Simulation summary

Within BEEF-vdW on rescaled rev-vdW-DF2 geometries, substitutional F at a site 3.0 Å below the Mo(100) surface (relaxed F position: off-site) (remark: the same calculation in rev-vdW-DF2 missed its lab check on pure metals) is found to have an energy to replace one molybdenum atom with fluorine, referred to gaseous HF less half a molecule of H2 and to solid molybdenum of 3.54 eV and a segregation energy E_seg with respect to the same type of site at a depth of 4.6 Å (negative if this site is favoured) of -0.65 eV.
Gold incorporated on the aluminum sublattice in alpha-alumina [R-3c, #167] (defect charge +2, concentration 1e20 cm⁻³, carrier-phonon scattering not included) was studied in HSE06 (partly with r2SCAN force constants) + T-matrix and Boltzmann transport (remark: the same calculation in r2SCAN missed its lab check on dopants that give free carriers), where its average inverse relaxation time for phonon-defect scattering at 2 THz (mass term only) equals 5.5 ns⁻¹, its average inverse relaxation time for phonon-defect scattering at 3 THz (mass term only) equals 110 ns⁻¹, its average inverse relaxation time for phonon-defect scattering at 4 THz (mass term only) equals 530 ns⁻¹, its average inverse relaxation time for phonon-defect scattering at 6 THz (mass term only) equals 78 ns⁻¹, its average inverse relaxation time for phonon-defect scattering at 8 THz (mass term only) equals 68 ns⁻¹ and its average inverse relaxation time for phonon-defect scattering at 12 THz (mass term only) equals 42 ns⁻¹.
CH3CH(CH3)NC(CH3)NC(CH3)CH3 adsorbed on NiAl(110) exposing both Al and Ni atoms was studied in rev-vdW-DF2, where its ΔE_ZPE upon adsorption equals 0.04 eV, its net charge of the adsorbed species by Bader analysis equals -1.17 e, its ΔΦ (after minus before adsorption) at one adsorbate per 1.64 nm² equals -0.91 eV and its largest harmonic frequency of the adsorbed species equals 3108 cm-1.
A defect pair of substitutional molybdenum and the vacancy in copper (lowest-energy structure on the migration pathway) was studied in DFT (r2SCAN) (remark: a rival form or path lies close; the same calculation in PBEsol missed its lab check), where its trace of the relaxation volume tensor equals 1.5 Å^3.
The etch step *Pt + *Br → PtBr(g) (the Pt is an adatom, and takes Br from the terrace) on Pt(111) with 0.9 Br per nm² on its terrace (1.07 nm² cell) was studied in r2SCAN+rVV10 (remark: not checked against measurements; its electronic state is in doubt; the open-shell product is less sure), where its reaction energy of the product desorption step equals 4.69 eV.
The reaction SiMe2(NMe2)2 → C6H17N2Si* + H* (by C-H scission; SiMe2(NMe2)2 = bis(dimethylamino)dimethylsilane) on clean (0001) surface of ruthenium (slab cell with a surface area of 1.01 nm²) was studied in r2SCAN+rVV10, where its Bader atomic charge of the Ru atom taking part in the reaction, at the transition state equals 0.04 e, its Bader atomic charge of the C atom taking part in the reaction, at the transition state equals -0.98 e and its Bader atomic charge of the H atom taking part in the reaction, at the transition state equals -0.01 e.
Within transition-state theory with Eckart tunneling on r2SCAN-D4//ωB97X-D3(BJ), the gas-phase formation of Ru(CH3O)Cl3 and HCl from RuCl4 and CH3OH by protonolysis (remark: the same calculation in ωB97M-V missed its lab check on rates; a ground state's spin is unsure) is found to have a log10(k_∞/cm³ molecule⁻¹ s⁻¹) at 100 °C of -15.2, a log10(k_∞/cm³ molecule⁻¹ s⁻¹) at 200 °C of -14.8, a log10(k_∞/cm³ molecule⁻¹ s⁻¹) at 300 °C of -14.5 and a log10(k_∞/cm³ molecule⁻¹ s⁻¹) at 400 °C of -14.3.
Within HSE06 on r2SCAN geometries, an O atom (bonded to 1 In and 2 Ga; 3.96 Å from the defect) at interstitial H (charge -1; as H on metal; nearest metals In at 1.9 Å, In at 1.9 Å, Ga at 2.7 Å, Ga at 2.8 Å and Ga at 3.3 Å) in amorphous InGaO_x (In/Ga = 1/2) (remark: such values missed their lab check; a learned potential made the glass; usually not the lowest form at this charge) is found to have an electric quadrupole coupling constant C_Q of the O-17 nucleus of 5.15 MHz.
the gas-phase DEA reaction ZrF4 + e⁻ → ZrF3⁻ + F was studied in PBE0-D3(BJ)//ωB97X-D3(BJ) (remark: not checked against measurements), where its thermochemical reaction threshold ΔE(0 K) equals 5.68 eV.
wurtzite ZnO with 16.7% Mg on the cation sublattice ((0001) film, equibiaxial strain +3%, one SQS realization, cell contents Zn40Mg8O48) was studied in DFT-PBEsol (remark: not checked against measurements), where its squared thickness-mode coupling factor k_t² equals 20.9 %.
Within r2SCAN+rVV10 on rev-vdW-DF2 geometries, an ordered monolayer of the aminosilane C16H21NSi (O-H* + R-SiMe2(NMe2) → O-SiMe2R* + HNMe2, R = biphenyl-4-yl) on hydroxylated α-quartz SiO2(0001) (9.7 geminal silanols/nm²) (remark: not checked against measurements; a small difference, which magnifies errors; at one density or more, includes a rearrangement of the surface) is found to have an incremental reaction energy per added molecule (1.95 → 2.44 nm⁻², negative if exothermic) of -0.3 eV and an incremental reaction energy per added molecule (2.44 → 3.25 nm⁻², negative if exothermic) of 1.0 eV.
Al on Si's site next to Pt on Si's site in diamond cubic Si [Fd-3m] (charge +1) was studied in DFT (r2SCAN) (remark: such values missed their lab check; one k-point can split like atoms by about 0.3 eV; the frozen core may make Si's shifts 10 to 20% too large), where its Si 2p core-electron binding energy shift ΔCEBE referenced to defect-free bulk (initial-state model, mean of 3 atoms at a distance of 2.9 Å from the defect centre) equals 0.59 eV, its Si 2p core-electron binding energy shift ΔCEBE referenced to defect-free bulk (initial-state model, mean of 3 atoms at a distance of 3.1 Å from the defect centre) equals -0.13 eV, its Si 2p core-electron binding energy shift ΔCEBE referenced to defect-free bulk (initial-state model, mean of 5 atoms at a distance of 4.0 Å from the defect centre) equals 0.30 eV and its Si 2p core-electron binding energy shift ΔCEBE referenced to defect-free bulk (initial-state model, mean of 3 atoms at a distance of 4.8 Å from the defect centre) equals 0.28 eV.